optB88-vdW predicts that the Nb₂Te₃ (100) surface [#12] (18.6 Å thick) has a density of states N(E) averaged over approximately E_F ± 0.2 eV of 0.572 states/eV per atom.
AM05 gives the CPSc₃ (110) surface [#63] (10.0 Å thick) a density of states N(E) averaged over approximately E_F ± 0.2 eV of 0.970 states/eV per atom.